## LaAlO3 (LAO) in Imma
GGA-PBEsol results
E_f: -3.45 eV per atom
experiment: La2Al2O6 (R-3c): formation enthalpy = -3588 kJ/mol (298 K)

## Mo2WHf5N8 in Pm
r²SCAN results
E_f: -1.25 eV per atom

## TaNbSe5 in P2/m
GGA-PBE results
remark: doubtful: it includes the strain energy of another functional's geometry
E_f: -0.40 eV per atom

## zircon-type lanthanum vanadate
PW91 results
E_f: -3.14 eV per atom

## ordered Ge1.5Sn1.5N4 in P-6
rev-vdW-DF2 results
E_f: 0.20 eV per atom

## W2GaCuO8 in P2
GGA-PBEsol results
E_f: -1.89 eV per atom

## Zr4PtPd3SiGe3 in Pm
PET-OMat-S (machine-learned potential) results
E_f: -0.96 eV per atom

## ordered Hf0.75Ti0.25S2, isolated sheet
SCAN results
remark: doubtful: it includes the strain energy of another functional's geometry
E_f: -1.70 eV per atom

## IrO2 in P42/mnm
GGA-PBE results
E_f: -0.78 eV per atom
experiment: formation enthalpy = -240.2 kJ/mol

## 1T-hafnium diselenide in P-3m1
DFT-LDA results
E_f: -1.33 eV per atom

## NiAs2 (nickel diarsenide) in Fm-3m
MACE-MPA-0 (machine-learned potential) results
E_f: -0.07 eV per atom

## Ge5C3 in Cm
PET-OMat-S (machine-learned potential) results
E_f: 0.60 eV per atom

## VBiC2 in P3m1, isolated sheet, 1L
PBE+D3(BJ) results
E_f: 0.89 eV per atom

## Hf4S4Te3Se in P1
SevenNet-l3i5 (machine-learned potential) results
remark: doubtful: it includes the strain energy of another functional's geometry
E_f: -1.27 eV per atom

## ordered Hg0.8Zn0.2Se in R3m
PET-OMat-S (machine-learned potential) results
E_f: -0.28 eV per atom

## CrTiHf4N6 in Cmmm
GGA-PBE results
E_f: -1.54 eV per atom

## Ti2Mo2CN3 in Imm2
DFT-LDA results
remark: doubtful: it includes the strain energy of another functional's geometry
E_f: -1.18 eV per atom

## Al2Ga2ZnPt in R3m
PW91 results
remark: doubtful: it includes the strain energy of another functional's geometry
E_f: -0.37 eV per atom

## VTiSi4 in Amm2
AM05 results
remark: doubtful: it includes the strain energy of another functional's geometry
E_f: -0.56 eV per atom

## BiSbSTe2, isolated sheet
SevenNet-l3i5 (machine-learned potential) results
E_f: -0.23 eV per atom

## Te11Se in C2
r2SCAN+D3(BJ)-ATM results
E_f: 0.00 eV per atom

## polar corundum FeGaO3
GGA-PBE results
remark: not the ground state; doubtful: it includes the strain energy of another functional's geometry
E_f: -1.40 eV per atom

## Ir3TeSe5 in Cm
GGA-PBEsol results
E_f: -0.34 eV per atom

## NiCo2Mn in Pmm2
SevenNet-0 (machine-learned potential) results
E_f: 0.04 eV per atom

## ZrSSe in P3m1, isolated sheet, 1L
DFT-LDA results
E_f: -1.46 eV per atom

## W3TaS8 in Cm
PBE+D3(BJ) results
E_f: -1.02 eV per atom

## Ti2NbHf2C5 in R3m
PET-OMAD-S (machine-learned potential) results
E_f: -0.90 eV per atom

## Zn4CdMgO6 in Cm
MACE-MPA-0 (machine-learned potential) results
E_f: -1.70 eV per atom

## PtTiSe2Te2 in Cm, isolated sheet, 1L
rev-vdW-DF2 results
E_f: -0.56 eV per atom

## VHfSi4 in Amm2
PET-OMat-S (machine-learned potential) results
E_f: -0.40 eV per atom

## ordered NbAs1.5P0.5 in Cm
PET-OMAD-S (machine-learned potential) results
E_f: -0.62 eV per atom

## SnPb4MgSe6 in P2/m
PET-OMAD-S (machine-learned potential) results
E_f: -0.62 eV per atom